Nb4ZnGeC2 in P-6m2 | r2SCAN | colour CIELAB (a*) 1
HfCrCuS4 in Imma, No. 74 | r2SCAN+SOC | magnetic anisotropy constant 0.042 MJ/m³ | magnetic anisotropy energy 0.034 meV per magnetic atom